First-principles data

rev-vdW-DF2//r²SCAN+rVV10 run on hydroxylated rutile-phase SnO2(110) bearing 4.7 terminal and 4.7 bridging OH groups per nm², reaction O-H* + Sn(iPr)(NMe2)3 → O-Sn(iPr)(NMe2)2* + HNMe2 (first ligand exchange), 1.29 nm² cell (remark: r2SCAN+rVV10 missed its lab check on barriers; a barrierless path may exist; a lower path may exist; sensitive to the slab's thickness) finished: activation energy from the adsorbed state = 0.04 eV, apparent activation energy (TS relative to the separated reactants) = -1.02 eV
HSE06-D3(BJ)//r²SCAN+rVV10 with a ωB97M-V cluster correction run on α-cristobalite SiO2(101) surface with 4.9 single silanols/nm², etch step (*O)SiF2(CH3) + HF(g) + NH3(g) → *OH + NH3(g) + SiF3(CH3)(g) (HF breaking the last Si-O back bond, with NH3 as the proton's relay), 1.63 nm² cell (remark: r2SCAN+rVV10 missed its lab check on barriers; a barrierless path may exist; a higher saddle may lie on the way; a proton is already shared or passed in the adsorbed state; the saddle covers only a later part of the step) finished: activation energy from the adsorbed state = 0.75 eV, overall activation energy (maximum energy rise from any state to any later state, desorption included) = 1.68 eV
r²SCAN+rVV10 run on H-terminated Ge(111) (one H per surface Ge atom), etch step (*Ge)GeH2(OH) + HF(g) + H2O(g) → *GeH + GeH2F(OH)(g) + H2O(g) (HF breaking the last Ge-Ge back bond, with H2O as the proton's relay), 1.25 nm² cell (remark: this method missed its lab check on barriers) finished: activation energy from the adsorbed state = 1.60 eV, E(TS) − E(separated reactants) = 0.52 eV, reverse barrier from the adsorbed products = 1.13 eV, overall activation energy (maximum energy rise from any state to any later state, desorption included) = 1.60 eV
rev-vdW-DF2//r²SCAN+rVV10 run on otherwise H-terminated Si(110), reaction Ge2H5* + H* → GeH2* + GeH4(g) (elimination from an adsorbed fragment; the group's GeH3 leaves with the other site's H, and its Ge atom bonds to that site) at two bonded surface atoms (Ge-Ge2H5 and Ge-H), 1.25 nm² cell (remark: not checked against measurements; the saddle may be that of another motion) finished: largest minimum-to-saddle energy rise = 2.00 eV, reverse energy barrier, maximum climb from a local minimum to a saddle point = 0.51 eV
rev-vdW-DF2//r²SCAN+rVV10 run on Si(110) with one H on each top Si atom, etch step (*Si)(*SiH)2SiI + I(g) → (*SiH)2SiI2 + *Si• (I• breaking the Si-Si back bond), 1.25 nm² cell (remark: r2SCAN+rVV10 missed its lab check on barriers; semilocal DFT tends to lower or remove radicals' barriers) finished: activation energy from the adsorbed state = 0.64 eV, activation barrier in the reverse direction = 0.44 eV
HSE06-D3(BJ)//r²SCAN+rVV10 run on m-ZrO2(001), clean surface, etch step Br2(g) → Br (on 1 O) + Br (on 2 Zr), with the surface's O-Zr and Zr-O formed, and O-Zr and Zr-O parted (Br2 breaking its Br-Br bond), 1.07 nm² cell (remark: not checked against measurements; a higher saddle may lie on the way; the saddle covers only a later part of the step; the saddle may be that of another motion; the surface is metastable, as it has a lower form) finished: activation energy referenced to the starting configuration of the path = 0.33 eV, energy of the transition state relative to the isolated reactants = -1.60 eV
rev-vdW-DF2//r²SCAN+rVV10 run on NH2/NH-terminated β-Si3N4(0001) (6.0 NH2/nm², 6.0 NH/nm²), etch step (*N)2(*NH)Si(OCH3) + HCl(g) → (*N)2(*NH)SiCl + CH3OH(g) (HCl replacing OCH3), 1.50 nm² cell (remark: r2SCAN+rVV10 missed its lab check on barriers; a higher saddle may lie on the way; a proton is already shared or passed in the adsorbed state; the saddle may be that of another motion) finished: activation energy from the adsorbed state = 2.15 eV
rev-vdW-DF2//r²SCAN+rVV10 run on amorphous InGaZnO4 surface bearing 6.9 OH groups per nm², reaction O-H* + O-GaEt2* → (O)2GaEt* + C2H6 (later ligand exchange; following O-H* + GaEt3 → O-GaEt2* + C2H6; the grafted Ga is bonded to two O of the surface), 1.16 nm² cell (remark: r2SCAN+rVV10 missed its lab check on barriers; a higher saddle may lie on the way; a lower path may exist; one patch of a glass that a learned potential made) finished: energy barrier = 1.58 eV, reverse barrier from the adsorbed products = 0.70 eV
rev-vdW-DF2//r²SCAN+rVV10 run on otherwise uncovered (110) surface of GaSb, reaction Cl* + H* → HCl(g) (recombinative desorption) at two top atoms that face each other across a trough (Ga-Cl and Sb-H), 1.58 nm² cell (remark: r2SCAN+rVV10 missed its lab check on barriers) finished: energy barrier = 0.43 eV, reverse barrier from the adsorbed products = 0.05 eV, overall activation energy, largest rise from any state to a later one, with desorption included = 0.78 eV
r²SCAN+rVV10 run on hydroxylated wurtzite ZnO(0001), with 5.6 bridging OH per nm², reaction O-Sn(OMe)3* + H2O → O-Sn(OH)(OMe)2* + MeOH (co-reactant's ligand exchange; following O-H* + Sn(OMe)4 → O-Sn(OMe)3* + MeOH; the grafted Sn is bonded to one O and one OH of the surface), 1.08 nm² cell (remark: this method missed its lab check on barriers; a higher saddle may lie on the way; the barrier may be largely the molecule's release from another site; the polar slab has an unscreened field) finished: activation energy from the adsorbed state = 0.91 eV, apparent activation energy (TS relative to the separated reactants) = -0.40 eV, reverse barrier from the adsorbed products = 0.30 eV, overall activation energy, largest rise from any state to a later one, with desorption included = 1.29 eV
r²SCAN+rVV10 run on hydroxylated Al2O3(0001) of the α phase, with 15.3 bridging OH groups per nm², reaction O-H* + O-Al(NMe2)2* → (O)2Al(NMe2)* + HNMe2 (later ligand exchange; following O-H* + Al(NMe2)3 → O-Al(NMe2)2* + HNMe2; the grafted Al is bonded to one O and one OH of the surface), 1.37 nm² cell (remark: this method missed its lab check on barriers) finished: forward energy barrier from the beginning of the minimum-energy path = 0.26 eV, reverse barrier from the adsorbed products = 0.65 eV
r²SCAN+rVV10 run on MgF2(110), ligand transfer F* + AlCl(CH3)2 → CH3* + AlFCl(CH3), which hands CH3 to a top Mg atom (originally bonded to 5 F; already with 1 CH3 in place of as many F), 1.58 nm² cell (remark: this method missed its lab check on barriers; no saddle was found; the ligand ends on another atom) finished: activation energy from the adsorbed state = 3.02 eV
r²SCAN+rVV10 run on otherwise H-passivated Ge(001)-2×1 surface, reaction SiCl4(g) → SiCl3* + Cl* (dissociative adsorption; SiCl3 goes to the Ge atom and Cl to the Sn atom) at neighbouring atoms of two dimers in one row (bare Ge and bare Sn), 2.56 nm² cell (remark: this method missed its lab check on barriers; a lower path may exist) finished: activation energy from the adsorbed state = 0.52 eV, apparent activation energy (TS relative to the separated reactants) = 0.06 eV, reverse activation barrier with an intermediate as starting state = 1.86 eV, overall reaction barrier, maximum energy rise from any state to a subsequent state = 0.52 eV
ωB97M-V//r²SCAN+rVV10 run on hydroxylated bixbyite In2O3(111) with 3.4 bridging OH/nm², reaction O-InMe(dmp)* + H2O → O-In(OH)(dmp)* + CH4 (co-reactant's ligand exchange; following O-H* + InMe2(dmp) → O-InMe(dmp)* + CH4; the grafted In is bonded to one O and one OH of the surface; dmp = 3-dimethylaminopropyl), 1.78 nm² cell (remark: r2SCAN+rVV10 missed its lab check on barriers; a higher saddle may lie on the way; the barrier may be largely the molecule's release from another site; the saddle covers only part of the step) finished: activation energy from the adsorbed state = 1.65 eV, apparent activation energy (TS relative to the separated reactants) = 0.57 eV, reverse barrier from the adsorbed products = 1.46 eV
ωB97M-V//r²SCAN+rVV10 run on clean (110) face of InAs, reaction Te(C2H5)2(g) → TeC2H5* + C2H5* (dissociative adsorption; TeC2H5 goes to the In atom and C2H5 to the As atom) at two bonded surface atoms (bare In and bare As), 1.57 nm² cell (remark: r2SCAN+rVV10 missed its lab check on barriers) finished: activation energy from the adsorbed state = 2.29 eV, apparent activation energy (TS relative to the separated reactants) = 0.91 eV, ΔE‡_rev = 2.53 eV
rev-vdW-DF2//r²SCAN+rVV10 run on amorphous Si2N2O with 1.7 NH2, 3.4 OH and 3.4 NH per nm², etch step (*N)(*O)2Si(OH) + H2O(g) + H2O(g) → (*O)2Si(OH)2 + *NH + H2O(g) (H2O breaking the Si-N back bond, with a second H2O as the proton's relay), at the Si that starts bonded to O at 1.62, O at 1.63, O at 1.63 and N at 1.71 Å, whose 1.71 Å bond breaks, 1.18 nm² cell (remark: r2SCAN+rVV10 missed its lab check on barriers; a higher saddle may lie on the way; a lower path may exist; its edge-sharing tetrahedra may be unusually reactive; one patch of a glass that a learned potential made; one site of one small amorphous model; the surface is metastable, as it has a lower form) finished: activation energy from the adsorbed state = 1.82 eV, E(TS) − E(separated reactants) = 0.33 eV, reverse barrier from the adsorbed products = 1.19 eV